Crystal & Symmetry & Theory & Remark & ΔE_mix vs. R-3 Co5Te6 and R-3 Mn5Te6 [meV per atom] \\
\hline
Mn3Co2Te6 & R-3 & TM & doubtful: it includes the strain energy of another functional's geometry & 10.19 \\
Mn4CoTe6 & R-3 & r2SCAN meta-GGA & doubtful: the reference from which the result counts may be unsound & 5.572 \\